Calculated properties

With DFT-r2SCAN, we obtain for ordered Mg0.2Cd0.2Zn0.6Se (space group Imm2) a hole effective mass mh* harmonically averaged over directions of 0.385 m₀.